DFT results

## monoclinic hafnium dioxide in P21/c, Se_O, on the O site with 4 Hf neighbours at a mean 2.20 Å, net spin 0 μB at charge +6 and 1 μB at charge +5, in a metastable form at charge +6
HISS results
remark: it has rearranged away from the named sites; one charge is never the lowest (negative U); an unsure charge correction; such values missed their lab check
E_em for electron capture at q = +6 (vertical, if radiative): 2.06 eV

## the gas-phase ion-pair formation e⁻ + Ta(O)H → TaH⁺ + O⁻ + e⁻
PBE0-D3(BJ)//ωB97X-D3(BJ) results
remark: not checked against measurements; a ground state's spin is unsure
thermochemical onset at 0 K: 13.83 eV

## splitting of chemisorbed SiF2I into adsorbed SiF2 and an iodine adatom on Si-terminated TaSi2(10-12)
rev-vdW-DF2 results
remark: this method missed its lab check
forward activation barrier from the adsorbed reactant: 0.15 eV

## zirconium mononitride (ZrN) in Fm-3m, copper diffusing by the vacancy mechanism, on Zr's site, paired with a vacancy of Zr
r2SCAN results
remark: not checked against measurements; activation energies built on it missed their lab check
barrier to long-range 3D migration: 3.09 eV
highest saddle-point energy for solute jumps, relative to the most stable solute–vacancy pair: 3.09 eV

## amorphous Ta2O5 with 4.7 OH/nm², reaction O-H* + Ru(acac)2(CO)2 → O-Ru(acac)(CO)2* + Hacac (Ru(acac)2(CO)2 = bis(acetylacetonato)dicarbonylruthenium), 1.27 nm² cell
ωB97M-V//r2SCAN+rVV10 results
remark: not checked against measurements; one patch of a glass that a learned potential made; the slab has a lower form
final-state energy with products adsorbed, relative to reactants at infinite separation: -0.77 eV
ΔE_rxn (separated reactants → separated products): -0.57 eV
gaseous product desorption energy: 0.19 eV

## NH3* + F* → NH2* + HF* on Al-terminated RuAl(100)
optB88-vdW//rev-vdW-DF2 results
remark: not checked against measurements
energy of reaction with all species adsorbed separately: 1.59 eV

## InGaZnO4 (amorphous), O atom (bonded to 1 In and 2 Ga at 1.88 to 2.21 Å), defect-free, quenched sample 2
r2SCAN results
remark: such values missed their lab check; a learned potential made the glass
NQCC C_Q for ¹⁷O: 3.22 MHz
asymmetry parameter of the nuclear quadrupole interaction: 0.55

## amorphous indium gallium oxide with an atomic In:Ga ratio of 3:1, In atom (bonded to 6 O at 2.07 to 2.38 Å), defect-free, quenched sample 2
HSE06 on r2SCAN geometries results
remark: such values missed their lab check, which had only other elements; a learned potential made the glass
¹¹⁵In NMR quadrupolar coupling parameter C_Q: 120 MHz

## wet-etch step in which aqueous F⁻ breaks the Ge-H bond of the germanium model cluster GeH(GeH3)2-H, no further explicit waters, etchant at 1 mol/L, direct path with no adduct
r2SCAN-D4/SMD//B3LYP-D4 results
remark: this method missed its lab check; no saddle was found, so a constrained structure stands in for it; in ωB97M-V/SMD it lies below a neighboring minimum, so is no barrier from that side; with so few waters the separated reactants lie too high, so the etchant seems too reactive
ΔG(separated reactants → TS, 25 °C) for concerted Ge–F formation and Ge–H cleavage: 107.8 kJ/mol

## CoCp(CO)2 adsorbed on Si(100)-(2×1), with one Cl on each dimer atom, coverage 0.85 per nm², intact
r2SCAN+rVV10 results
E_def,surf: 0.00 eV
molecular deformation energy on adsorption: 0.00 eV
E_int between the deformed adsorbate and surface: -0.43 eV
nonlocal vdW term of the adsorption energy: -0.30 eV

## hafnium zirconate (HfZrO4) in Pc, C_O, polar orthorhombic phase, Hf and Zr in alternate (001) planes, charge +1, spin 1/2, on the O site with 2 Hf and 2 Zr at a mean 2.19 Å, about C1 symmetry, nucleus: O with 1 C at 1.43 Å, 2 Zr at 2.14 to 2.17 Å and 2 Hf at 2.72 to 2.75 Å, 1.43 Å from the atom with the most spin
HSE06 results
remark: this charge is never the stable one
smallest-magnitude principal value of the ¹⁷O hyperfine tensor: 5.54 MHz
¹⁷O HFC principal value A_ii (second largest in magnitude): 7.68 MHz
principal component of A(¹⁷O) with the largest absolute value: -51.1 MHz
core correction A_1c to the ¹⁷O Fermi-contact hyperfine coupling: 14.9 MHz

## formation of RuO(N(CH3)2)F3 and SiH3F from RuOF4 and SiH3N(CH3)2 by gas-phase ligand exchange
transition-state theory with Eckart tunneling on PBE0-D3(BJ)//ωB97X-D3(BJ) results
remark: not checked against measurements; in ωB97M-V at 300 °C it's limited by collisions, so only an upper bound; overstated, as the saddle lies below the reactants
log10(k_∞/cm³ molecule⁻¹ s⁻¹) at 100 °C: -9.5
log10(k_∞/cm³ molecule⁻¹ s⁻¹) at 200 °C: -9.5
log10(k_∞/cm³ molecule⁻¹ s⁻¹) at 300 °C: -9.5
log10(k_∞/cm³ molecule⁻¹ s⁻¹) at 400 °C: -9.7

## hydrogenated amorphous silicon carbonitride (a-SiCN:H, 39 at.% H, Si36N22C28H54 cell), reaction Si-N + CH3OH → Si-OCH3 + H-N of one molecule with one Si-N bond, at one 1.77 Å bond picked as typical, with the attacked Si bonded to 1 N and 3 C, and the leaving N to 3 Si at angles of 113° and 119° to the bond
rev-vdW-DF2 on r2SCAN+rVV10 geometries results
remark: not checked against measurements; the glass is a bond-switching model
encounter complex energy relative to the infinitely separated molecule and glass: -0.32 eV

## O interstitial near the amorphous Al2O3/amorphous InGa3Zn2O8 interface, 0.9 Å into the amorphous InGa3Zn2O8 from interface 2, bonded to 1 Al + 1 In + 1 O at charge +2, bonded to 1 Ga + 1 In + 1 Zn at charge -2
TASK results
remark: one site in one model; not converged with the cell's size; the same calculation in HSE06 missed its lab check
effective Hubbard correlation energy U of the defect at charge +1: 0.04 eV

## Σ27 (115)[1-10] symmetric tilt grain boundary in bcc W
r2SCAN results
remark: this method missed its lab check
GB energy: 2.909 J/m^2
excess volume per unit area: 0.35 Å

## Rh thermal ALD on Rh(111) with CpRh(cod) as precursor and (CH3)2NNH2 as co-reactant, doses: 10 Pa for 2 s then 100 Pa for 10 s, with 5 s purges, cod: 1,5-cyclooctadiene
a mean-field microkinetic model on r2SCAN+rVV10//rev-vdW-DF2 (worse than guessing on published processes) results
remark: this model missed its lab check; the model has no sink for the precursor's carbon, so any that stays limits growth; the slab's lower magnetic state isn't used; no growth of Rh, with solid C favoured; that may be false, as this functional puts deposition too far uphill
net areal density of Rh atoms added per cycle at 100 °C: 0.00 atoms/nm²
net areal density of Rh atoms added per cycle at 200 °C: 0.00 atoms/nm²
net areal density of Rh atoms added per cycle at 300 °C: 0.00 atoms/nm²
net areal density of Rh atoms added per cycle at 400 °C: 0.00 atoms/nm²

## amorphous phase of Al2SiO5, one He atom, at one cell's lowest site, centred 2.5 Å from the nearest atom of the undisturbed glass, closest contact He to O 2.65 Å
PBE0-D3(BJ) on r2SCAN+rVV10 geometries results
remark: not checked against measurements; a learned potential made the glass; bonds of the glass change; counted from a lower form of the glass
solution energy (relative to the free gas, negative if bound): 0.06 eV

## a Si dangling bond (backed by two Ge and one O) near the interface of HfO2/SiO2 on Si0.75Ge0.25(001) strained to Si, 0.4 Å into the Si0.75Ge0.25 from interface 4, the lower (001) face of Si0.75Ge0.25 against SiO2, total charge 0, reaction: Si• + H2 → Si-H + H
r2SCAN+rVV10 + transition-state theory with a kT/h prefactor results
remark: one path at one site in one model; the released atom ends up bonded, not free; the same calculation in HSE06 missed its lab check
log10 of the ZPE-corrected forward rate constant in s⁻¹ at 125 °C: 2.3
log10 of the ZPE-corrected forward rate constant in s⁻¹ at 400 °C: 6.9

## amorphous phase of In2O3, reaction In-O + H2O → In-OH + H-O of one molecule with one In-O bond, at one 2.02 Å bond picked for a low transition state, with the attacked In bonded to 6 O, and the leaving O to 3 In at angles of 98° and 138° to the bond
rev-vdW-DF2 on r2SCAN+rVV10 geometries results
remark: not checked against measurements; a learned potential made the glass; other bonds change too; the search is unsure in glasses with a metal
encounter complex energy relative to the infinitely separated molecule and glass: -0.06 eV

## pair of neutral Ba and Lu atoms in vacuum, lowest electronic state found, head-on collision, by centre-of-mass energy
scalar-relativistic r2SCAN results
remark: not checked against measurements
r_min(E = 1 eV): 2.351 Å
r_min(E = 3 eV): 2.163 Å
r_min(E = 10 eV): 1.871 Å
r_min(E = 30 eV): 1.583 Å
r_min(E = 100 eV): 1.267 Å
r_min(E = 300 eV): 0.999 Å

## zinc(II) oxide (ZnO), nearest-neighbor In_Zn–V_Zn pair, charge +1, spin 1, about Cs symmetry, nucleus: Zn with 4 O at 1.94 to 2.00 Å, 2.0 Å from the atom with the most spin, mean of 2 alike, the lower in isotropic coupling's size of 2 such
r2SCAN on HSE06 geometries results
C_Q(⁶⁷Zn): 13.4 MHz
atomic spin population (Voronoi partitioning): 0.012 electrons

## TiO2 anatase, (100) film at -2% biaxial strain, space group Imma
LDA results
remark: not checked against measurements
energy cost of straining the stress-free cell: 28.5 meV per formula unit
average in-plane stress (tensile positive): -7.4 GPa

## SiO2 on the polar faces of 4H-SiC, Si on C's site (charge 0; 1.1 Å into the 4H-SiC from the interface at the Si face (0001) of 4H-SiC; nearest its centre are Si at 0.0 Å, Si at 2.2 Å and Si at 2.2 Å) in a stack
PBEsol on HSE06 geometries results
remark: atoms' shifts narrowly missed their lab check; one small model of the interface
defect-induced initial-state C 1s binding-energy shift for one atom 3.2 Å from the defect center (3rd highest value among 3 site types at that distance): -0.12 eV
defect-induced chemical shift of the carbon 1s binding energy (initial state, one atom, 2nd highest value among 3 environments at 3.2 Å from the defect centre): -0.05 eV
initial-state C 1s BE shift due to the defect for the atom with the highest of 3 distinct values 3.2 Å from its center: 0.02 eV
defect-induced initial-state C 1s binding-energy shift for one atom 3.3 Å from the defect center (lower-valued of 2 site types at that distance): -0.12 eV
defect-induced initial-state C 1s binding-energy shift averaged over 3 atoms 3.3 Å from the defect center (higher-valued of 2 site types at that distance): 0.01 eV
defect-induced O 1s BE shift in the initial-state approximation (one atom, 3.3 Å from the defect center): -0.10 eV

## dissociative electron attachment to gas-phase SiF2I2 yielding F⁻ and SiFI2
r2SCAN-D4//ωB97X-D3(BJ) results
remark: not checked against measurements
thermochemical onset at 0 K: 2.99 eV